{"compound": "Li₂Zn₂AlSb", "space_group": "R3m, no. 160", "system": "+2% strain applied along the [0001] axis", "method": "DFT-LDA", "volume [Å³/atom]": 17.7}
{"compound": "Ga6P5As", "space_group": "P3m1", "method": "HSE06 hybrid DFT", "calculated smallest direct gap [eV]": 1.726}
{"compound": "TiSiO4", "space_group": "Cmmm", "method": "PBEsol+U", "hole mass (harmonic mean over directions) [m_e]": 1.791}
{"compound": "BeNi", "space_group": "Pm-3m", "system": "+1.6% biaxial strain in the (001) plane", "method": "PET-MAD-S 1.6 (machine-learned potential)", "lowest optical phonon at the zone centre (negative if imaginary) [cm⁻¹]": 476.8}
{"compound": "FeAuNi₂", "space_group": "R-3m, no. 166", "method": "SevenNet-0 (machine-learned potential)", "remark": "without LO-TO splitting", "top optical phonon [cm-1]": 258}
{"compound": "KBiZr2Se6", "space_group": "P4/mmm", "method": "MACE-MPA-0 (machine-learned potential)", "volume [Å³/atom]": 28.7}
{"compound": "KNCO", "space_group": "R3m, no. 160", "method": "DFT-LDA", "mean electron mass [m_e]": 0.65}
{"compound": "ordered Al₀.₅In₀.₅N", "space_group": "R-3m, no. 166", "method": "PET-MAD-S 1.6 (machine-learned potential)", "bulk modulus [GPa]": 225}
{"compound": "CoNiCu₂", "space_group": "P3m1, no. 156", "system": "biaxial ε∥ = -2.4%, (0001) plane", "method": "DFT-LDA", "net moment [μB/atom]": 0.43}
{"compound": "MgLaYO₄", "space_group": "I4mm, no. 107", "method": "DFT (PBEsol)", "mean electron mass [m_e]": 0.53}
{"compound": "ordered W₀.₅Mo₀.₅S₁.₅Se₀.₅", "space_group": "Cm, no. 8", "system": "biaxial ε∥ = +0.75%, (100) plane", "method": "r2SCAN+rVV10", "mean electron mass [m_e]": 0.57}
{"compound": "FePtNi₂", "space_group": "P2/m, no. 10", "method": "DFT (PBEsol)", "lattice constant a [Å]": 5.143, "lattice constant b [Å]": 3.625, "lattice constant c [Å]": 8.077, "density [g/cm³]": 12.77, "mean distance to the nearest neighbour [Å]": 2.473, "β of the conventional cell [°]": 107.3}